Simulation summary

Mg2ZnN2 (I4/mmm), +2% axial strain along [100] at fixed cross-section
functional: PET-OMAD-S (machine-learned potential)
energy relative to the unstrained cell: 3.440 meV/atom
uniaxial stress, positive in tension: 4.508 GPa

GaVO4 (Cmcm)
functional: GGA-PBEsol
volume: 11 Å³/atom